HoInO3 (space group P6_3cm, no. 185) was studied in the study of doping limits (r2SCAN, against HSE06's band edges), where its depth of the n-type pinning level below the bottom of the conduction band equals -0.901 eV and its p-type Fermi level limit above E_v equals 0.96 eV.
Within DFT-r2SCAN, AlO6TeY (space group P312, no. 149) is found to have a cell volume per atom of 11.9 A^3/atom.